Calculated properties

## In3GaTeSe3 in Cm, No. 8, 2D sheet, 2-layer
optB88-vdW results
computed direct gap E_g,dir: 1.054 eV

## GeTiO3, Al(Ge) center in a sheet, 1/6 substitution
SCAN results
total spin moment m_s of the cell: 1 μ_B
highest spin moment of any atom: 0.156 μ_B